Calculated properties

rev-vdW-DF2 predicts that CrSiO3 [Pmma] (spins up-up-down) has a mean distance to the nearest neighbour of 1.712 Å.